{"formula": "CH3C(C)CH3* dissociation to CH3C(C)CH2* + H* at the (10-15) surface of ruthenium", "xc": "rev-vdW-DF2", "C-H distance in the transition state (breaking bond) [Å]": 1.39, "magnitude of the transition state's imaginary frequency (rigid slab) [cm-1]": 694, "net Bader charge on the adsorbate in the transition state [e]": -0.63, "zero-point correction to the forward barrier [eV]": -0.08}
{"formula": "reaction CCHO* + O* → CCO* + OH* on the Mo(321) surface", "xc": "rev-vdW-DF2", "C-H distance in the transition state (breaking bond) [Å]": 1.56, "H-O distance in the transition state (forming bond) [Å]": 1.19, "magnitude of the transition state's imaginary frequency (rigid slab) [cm-1]": 1314, "net Bader charge on the adsorbate in the transition state [e]": -2.50, "zero-point correction to the forward barrier [eV]": -0.15}